Formula & Symmetry & Functional & Volume [Å³/atom] \\
\hline
ErMnRu2B4 & P-6m2 & r2SCAN & 11.4 \\
Ge1 Hf1 O6 Zn2 & No. 14 & r2SCAN & 12.2 \\
Hf1 Pt1 Se6 Te1 & No. 164 & r2SCAN+rVV10 & 24.4 \\
Mn3NiSi & P213 & r2SCAN & 12.7 \\